Simulation summary

Experiment gives SrIn2O4 (tunnel structure, Pnma) a band gap of 3.6 eV. r2SCAN predicts that SrIn2O4 (Fd-3m) has a calculated Eg (direct) of 2.41 eV.
rev-vdW-DF2 gives TaWS4 (Pm, No. 6) a volume per atom of 18 Å^3/atom.
r2SCAN predicts that HfCrSi (Pnma) has a volume per atom of 16 Å^3/atom.
PBEsol predicts that Sc2RhIr (Fm-3m, No. 225) has a phonon-limited electrical resistivity at 300 K in the lowest-resistivity direction of 4.73 μΩ·cm, a ratio of the largest to the smallest principal resistivity of 1.00, a phonon contribution to the electrical resistivity at 77 K (Ziman formula) of 0.67 μΩ·cm, a phonon-limited (1/ρ)(dρ/dT) at T = 300 K of 0.37 % per K, an electron mean free time in the Drude model at 300 K of 70.1 fs and a plasma frequency (PBEsol) of 3.84 eV.
r2SCAN gives Sc3Ga5O12 (Pm) a volume per atom of 11 Å^3/atom.
phonons alone in PBEsol, at 300 K predicts that BaPtP (P-6m2, No. 187) has an electron MFP at 300 K of 3.5 nm.
r2SCAN predicts that Pd2FeSn (Fm-3m, No. 225) has an rms electron velocity at the Fermi level of 6.48 10⁵ m/s and an ω_p²(majority spin) − ω_p²(minority spin) of 25.3 eV².
r2SCAN+rVV10 predicts that BS (P-3m1, No. 164) has an electron band mass of 0.46 m_0.
r2SCAN+rVV10 predicts that ScVO4 (P2/c, No. 13) has a formation enthalpy of -3.1 eV/atom.
HSE06 gives Cs4Ti4Ge3O16 (R3m, No. 160) a calculated band-gap energy of 5.0 eV.
r2SCAN+rVV10, averaged at 300 K gives CaLu2Te4 (P2/m, No. 10) an avg. mh* of 0.46 m_0.
r2SCAN predicts that TiNiSi-type NbOsSi has a magnetic moment of 0.0 μB per atom.